According to diffusion Monte Carlo on cohesion (with LDA's fixed nodes), Sb₅B₂₄O₂N₂₂Br₆F in P1, triclinic has a cohesive energy by diffusion Monte Carlo of 5.95 eV per atom.

According to r2SCAN+rVV10, the (101̄3) surface of PoTeSe in P3m1, trigonal has a surface energy of 0.41 J/m².

At the r2SCAN+rVV10 level, lanthanum diphosphide in P2₁/c, monoclinic (NM calculation) shows a theoretical band gap of 0.09 eV.

At the r²SCAN level, InZrN in P-4m2 shows an energy of formation of -1.27 eV per atom.

At the r2SCAN, from the elastic constants level, ScTh3P2O3N in P3m1 shows a longitudinal sound speed of a polycrystal of 5.48 km/s, a shear sound speed of a polycrystal of 3.10 km/s and a Debye temperature from the elastic constants of 391 K.

According to r2SCAN+rVV10, the (421̄) surface of strontium hafnium sulfide (Sr₂Hf₃S₈) in C2/m, monoclinic has a surface energy of 0.60 J/m².

According to r²SCAN, tantalum germanide (Ta₅Ge) in I4̄, tetragonal has a density of 15.11 g/cm³, an energy above competing phases of 157 meV/atom, a cohesive energy of 7.34 eV/atom and a states at Fermi level of 0.68 per eV per atom.

According to r2SCAN+U, RbBaNiIrO6 in R-3m has a largest atomic moment of 1.74 μB, a magnetisation of 0.00 T and a lead of parallel spins over the best other order of -16 meV per magnetic atom.

At the PBEsol+DMFT at 600 K, paramagnetic level, Ba7Cu3Nb4O21 in R3 (double counting: following, bands: pbesol, kelvin: 600) shows a paramagnet's gap by DMFT of 0.0 eV, a mass enhancement by DMFT of 2.22, an electronic heat capacity coefficient γ by DMFT, per formula unit of 80.6 mJ/(mol K²), a paramagnet's largest lasting local moment along one axis by DMFT of 0.41 μB and a largest instantaneous local moment along one axis by DMFT of 0.97 μB.

According to GGA-PBEsol, vanadium manganese carbide (V₇Mn₅C₄) in P4/mmm, tetragonal has a net moment of 0.14 μB per atom.

According to r²SCAN, the (100) surface of Cu3Ti2TaO8 in C2 has a surface energy of 0.66 J/m².

According to r2SCAN+rVV10, PbCd₃O₂(OH)₄F₂ in P2/m, monoclinic has a volume of 11.1 Å³ per atom.